Simulation summary

compound  symmetry  system  expt.  theory  remark  CBM effective mass [m0]
cesium gold germanide Cs3AuGe4  Pmmn  -1.2% biaxial strain in the (001) plane  -  r2SCAN meta-GGA  -  0.69
C3H12AlN  R3m  -  -  HSE06+D3  -  1.67
GaB2N2As  Fmm2  on the lattice of AlB2N2As  -  LAK  -  0.33
In4Al3As4P3  R3m  -  -  r2SCAN meta-GGA  -  0.09
CdCN2  R-3m  -1.6% biaxial strain in the (0001) plane  -  GLLB-SC  -  0.73
stannite-type CuMn2InSe4  I-42m  -0.5% uniaxial strain along [110]  -  GGA-PBEsol  -  0.27
aluminum sulfide Al2S3  I4_1md  on the lattice of Al2Se3  -  mBJ+SOC  -  0.42
C12H12F4CuN2  P-1  -  -  r2SCAN+D3(BJ)  doubtful  1.72
coesite (SiO2)  -  -1.6% biaxial strain in the (010) plane  SiO2 (amorphous): electron mass = 0.5 m_e (film, tunnelling effective mass, thermally grown thin oxide, Fowler-Nordheim tunnelling)  r2SCAN meta-GGA  -  0.48
K3TaSeTe3  R3m  +0.5% uniaxial strain along [0001]  -  r2SCAN meta-GGA  -  0.99
2H-Si  -  +2.25% shear strain between [11-20] and [0001]  unstrained Si (phase not stated): electron mass = 0.19 m_e (light electrons (smaller of two masses))  vdW-DF3-opt1  doubtful  0.27
magnesium cadmium zinc sulfide Mg2Cd2ZnS5  Imm2  -  -  vdW-DF-cx  -  0.19